{"compound": "trigonal Se₄Te₂Ti₃", "space_group": "P3̄m1", "system": "neutral Ti monovacancy (next to 6 Te), 36-atom cell, chemical potentials of the pure elements", "method": "PBE+D3(BJ)", "remark": "doubtful", "formation energy [eV]": 3.45}
{"compound": "triclinic As₈Ga₇In", "space_group": "P1", "system": "neutral Ga monovacancy (site 7 of 7), 32-atom cell, chemical potentials of the pure elements", "method": "DFT-r2SCAN", "remark": "doubtful: it includes the strain energy of another functional's geometry", "formation energy [eV]": 3.50}
{"compound": "trigonal Ag₃Br₂I", "space_group": "P3̄m1", "system": "neutral I monovacancy, 24-atom cell, chemical potentials of the pure elements", "method": "MACE-MPA-0 (machine-learned potential)", "formation energy [eV]": 1.43}
{"compound": "trigonal Pt₃SSe₇Ti", "space_group": "P3m1", "system": "neutral Se monovacancy (site 4 of 7), 36-atom cell, chemical potentials of the pure elements", "method": "PBE+D3(BJ)", "formation energy [eV]": 1.94}